Computed values

At the DFT-HSE06 level, NiAlGe [No. 216] shows a density of states within about 0.2 eV of the Fermi level of 0.271 states/eV per atom and a mean Fermi velocity of 11.21 10⁵ m/s.

At the DFT-r2SCAN level, Al₃BN₂As₂ [No. 156] shows a density of states within about 0.2 eV of the Fermi level of 0.063 states/eV per atom.

According to DFT-HSE06, Pb4GeSn3 [Amm2] (-2.4% biaxial strain in the (010) plane, other dimensions held) has a density of states within about 0.2 eV of the Fermi level of 0.098 states/eV per atom, an energy relative to the unstrained cell of 12.29 meV/atom and a mean in-plane stress, positive in tension of -2.369 GPa.

At the vdW-DF2 level, YCuIn [No. 12] shows a density of states within about 0.2 eV of the Fermi level of 0.706 states/eV per atom.